Simulation summary

tetragonal BaLaCuBO5 in No. 100 by DFT (PBEsol) -> DOS within ~0.4 eV of E_F 0.096 states/eV per atom